Within DFT (r2SCAN), an ordered alloy with Sc on 1 of 8 Al sites in AlN (P63mc) (wurtzite structure, neutral Al7ScN8 cell of symmetry P3m1, in shear on (10-10) along [-12-10], other stresses relaxed) is found to have a τ_true(γ = 1.4%) of 1.53 GPa, a τ_true(γ = 3.5%) of 3.79 GPa, a τ_true(γ = 7%) of 7.24 GPa, a τ_true(γ = 10.5%) of 10.1 GPa, a τ_true(γ = 14%) of 12.2 GPa and a τ_true(γ = 17.5%) of 13.5 GPa.
elemental silicon (Si) (Fd3̄m) (sheared along [112̄] on the (111) plane with hydrostatic pressure held at 8 GPa, remaining stresses relaxed, stress and strain referenced to the hydrostatically compressed crystal) was studied in RPBE, where its τ_true(γ = 21%) equals 6.32 GPa, its τ_true(γ = 24.5%) equals 6.40 GPa, its τ_true(γ = 28%) equals 6.38 GPa and its τ_true(γ = 31.5%) equals 6.03 GPa.